ScGaAl₂N₄ (P3m1), under uniaxial strain of +1% in the [0001] direction | r2SCAN meta-GGA | unit-cell parameter a 3.207 Å | lattice parameter c 10.49 Å | crystallographic density D_x 3.993 g/cm^3 | average distance from each atom to its closest neighbor 1.937 Å | minimum distance from Al to its nearest neighbors 1.905 Å | longest Al–X distance (X = first-shell neighbor) 1.940 Å
CaCo₂SiSb (I4mm) | DFT (PBEsol) | bulk modulus B_0 101 GPa